First-principles data

1. GeO2 (P42/mnm), slip by [110] on (001), between atomic planes 1.44 Å apart: PBEsol on r²SCAN geometries (remark: not checked against measurements; a relaxation didn't converge; the crystal came apart on this path, so it's no barrier to slip) unstable stacking-fault energy, relaxed only along the normal 5116 mJ/m²
2. Al(NMe2)3 adsorbed on fluorinated monoclinic HfO2(-111), with 18.3 F per nm², undissociated, 0.76 molecules/nm²: r²SCAN+rVV10 (remark: the surface is metastable, as it has a lower form; a bond of the surface opens) shortest bond from adsorbate N to surface Hf 2.25 Å, shortest bond from adsorbate Al to surface F 1.85 Å, largest Al-N bond length change upon adsorption 0.232 Å, largest C-N bond length change upon adsorption 0.058 Å, largest C-H bond length change upon adsorption -0.015 Å
3. clean Co(0001) surface, F atom (in F5Mo; bonded to Mo, and to Co of the surface; F-Mo 2.04 Å, F-surface Co 2.02 Å; one of 2 alike) of reacted MoF6 (split into F5Mo (on Co) and F (on Co)), areal coverage of 1.19 per square nanometer: PBEsol ΔSCF on r²SCAN+rVV10 geometries (remark: not checked against measurements; other products may be lower) F 1s binding energy shift relative to F bonded to Mo in gas-phase MoF₆ (work function of the adsorbate-free surface added) -4.28 eV
4. Ru(0001)–amorphous SiO₂–Ru(0001) junction with O added at an areal density of 1.1 nm⁻², Ru atom (bonded to 1 O at 2.27 Å and 9 Ru at 2.58 to 2.77 Å; in the electrode's outer plane) in a stack: LAK ΔSCF on r²SCAN geometries (remark: atoms' shifts narrowly missed their lab check; one small model of the interface) Ru 3d core-level shift relative to the free RuO₄ molecule (solid BE from E_F, molecular BE from E_vac) -15.57 eV, Ru 3d BE shift vs. the electrode-interior average -0.35 eV
5. α-cristobalite SiO2(101) with 4.9 Si-CH3 per nm², F atom (in FXe; bonded to Xe) of reacted XeF2 (split into CH3FXe (with CH3 from the slab, with no bond to the surface) and F (on Si)), coverage 0.61 per nm²: r²SCAN on r²SCAN+rVV10 geometries (remark: other products may be lower) Q_Bader of F (ground state) -0.71 e, Bader charge on F in the core-hole state, including the charge of the hole 0.00 e, adsorbate's uptake of Bader electrons in response to core ionisation (overstates the charge transfer) 0.36
6. silicon-I, Mn_Si defect: DD-RSH-CAM (remark: this method missed its lab check on levels) 0–0 transition energy for hole capture starting from charge state -1 0.68 eV, lattice relaxation energy for hole capture by the -1 charge state 0.11 eV, average phonon energy for hole capture in charge state -1 42 meV, S (Huang–Rhys, lower bound) for h⁺ capture at q = -1 2.7, classical barrier height E_b for nonradiative h⁺ capture at q = -1 0.70 eV, PL peak position for radiative hole capture by the -1 charge state 0.57 eV
7. an isolated pair of neutral Al and P atoms, lowest electronic state found, relative to the separate atoms: scalar-relativistic ωB97M-V (remark: not checked against measurements) interaction energy ΔE_int at 0.9 Å 75.68 eV, interaction energy ΔE_int at 1 Å 51.21 eV, interaction energy ΔE_int at 1.1 Å 35.09 eV, interaction energy ΔE_int at 1.2 Å 23.81 eV, interaction energy ΔE_int at 1.3 Å 15.63 eV, interaction energy ΔE_int at 1.4 Å 9.676 eV
8. wurtzite cadmium selenide, Zr_Cd defect: r²SCAN+rVV10 (remark: the spin is unsure) no. of unpaired e⁻ (charge +2) 0.0, no. of unpaired e⁻ (charge +1) 1
9. transition state in the aqueous cleavage of the Hf-O bond of Hf(OH)3-OHf(OH)3 (a cluster model of HfO2) by OH⁻, 1 further explicit water, etchant at 1 mol/L, hydrolysis; at this point: Hf-O breaks: B3LYP-D4/C-PCM distance between the central Hf and the leaving O 3.285 Å, magnitude of the imaginary wavenumber 73 1/cm
10. the reaction MoO2(C2H5)F* → MoO2(C2H4)F* + H* on Mo(110): optB88-vdW//rev-vdW-DF2 (remark: this method puts whole depositions too far uphill) reaction energy for separately adsorbed reactants and products -0.71 eV
11. ion-pair production in the gas phase (e + ReO₂(NH₂) → NH₂⁺ + ReO₂⁻ + e): B2GP-PLYP-D3(BJ)//ωB97X-D3(BJ) (remark: not checked against measurements) E_th (thermochemical, 0 K) 13.46 eV
12. the third transition state in the aqueous cleavage of the Ge-H bond of Ge(GeH3)(OH)2-H (a cluster model of germanium) by OH⁻, 3 further explicit waters, etchant at 1 mol/L, associative path; at this point: 2 H transfers: ωB97M-V/SMD//B3LYP-D4 IAO charge on the central Ge atom 1.35 e, intrinsic atomic orbital (IAO) charge of the departing hydrogen -0.43 e